Computed values

[PET-OMat-S (machine-learned potential)] Ti3Mo4 [C2/m], (1 1 0) face, slab thickness = 4.2 Å: E_surf = 2.37 J m-2
[DFT (PBEsol)] Cu2InAlO4 [C2/m]: minimum optical phonon frequency ω_min at the Γ point (imaginary modes negative) = 104.4 cm⁻¹
[DFT (PBE)] rokühnite (H4FeO2Cl2), (1 1 0) face, slab thickness = 17.3 Å: E_vac − EF = 4.20 eV
[DFT (PBEsol)] Mg2ZnO3, film with its surfaces parallel to the (10-10) planes, film thickness ~10 Å, {211}-oriented with respect to the parent cubic axes, Ca in place of the outermost Mg: calculated minimum direct band gap = 0.626 eV
[PET-MAD-S 1.6+D3(BJ) (machine-learned potential)] indium(II) selenide [R3m], 2D slab, thickness of 3 layers: energy of cleavage = 0.32 J m-2
[HSE06@PBE] TaCl2I2 [Immm], V_I[0] (site 2 of 2), cell size N_atoms = 30: calculated energy of the lowest unoccupied state relative to the highest occupied state = 0.963 eV, total spin moment per cell = 1 μB, largest local spin magnetic moment μ_spin = 0.223 μB
[DFT-LDA] NbWS3Se, V_Nb[0] in a sheet, 36-atom supercell, elemental reference states (remark: doubtful: it includes the strain energy of another functional's geometry): ΔEf = 7.11 eV
[DFT (PBEsol)] fcc aluminium, V_Al[0], 27-atom supercell, elemental reference states (remark: doubtful): ΔEf = 0.72 eV [observed: Al (Fm-3m): vacancy formation energy = 0.65 eV (mono-vacancy, from two-vacancy-type analysis of diffusion and concentration data)]
[r2SCAN meta-GGA] WMoN2 [P63/mmc], neutral W vacancy, 32-atom cell: D(E) averaged from about 0.4 eV below to about 0.4 eV above EF = 0.312 states/eV per atom
[SevenNet-l3i5 (machine-learned potential)] Sn2PtS3Se3 [Cm], neutral Se-on-S antisite (site 2 of 3), 36-atom cell, from the pure elements (remark: doubtful: it includes the strain energy of another functional's geometry): ΔEf = 0.06 eV
[r2SCAN meta-GGA] L12 scandium trialuminide, V_Sc[0], cell size N_atoms = 32: D(E) averaged from about 0.4 eV below to about 0.4 eV above EF = 0.321 states/eV per atom
[optB86b-vdW] TiTa [Cmmm], (100) surface, 9.7 Å film (remark: doubtful: it includes the strain energy of another functional's geometry): E_surf = 2.29 J m-2
[B3LYP] Ba2SrCaTi4O12 [I4/mmm]: calculated E_gap = 3.58 eV
[DFT-LDA] Mg3S2Se [P3m1], Te_S (site 2 of 2), on 1 of 8 sublattice sites: unit-cell parameter a = 4.070 Å, c = 9.966 Å, mean distance between the dopant and its 4 nearest neighbours = 2.687 Å, volume change per atom = 3.349 %
[DFT (PBE)] full-Heusler TiCo2Sn, (1 1 0) face, slab thickness = 4.3 Å: mean NN distance = 2.370 Å, separation of the film's two opposite outermost atomic planes = 2.718 Å, shortest nearest-neighbor distance = 2.282 Å
[DFT (PBEsol)] indium(III) nitride, film with its surfaces parallel to the (110) planes, around 8 angstroms thick, outermost indium swapped out for aluminum: D(E) averaged from about 0.2 eV below to about 0.2 eV above EF = 0.242 states/eV per atom